At the r2SCAN meta-GGA level, a (111) slab of orthorhombic Tl4Nb4O13 (#51) shows a surface formation energy of 0.7 J m-2.